First-principles data

crystal; symmetry; case; functional; energy relative to the P3m1 order with 25% unlike pairs [meV/atom]
ordered Sn0.5Si0.5C; P3m1, no. 156; P3m1 order with 12% unlike pairs; PET-MAD-S 1.6 (machine-learned potential); 3.717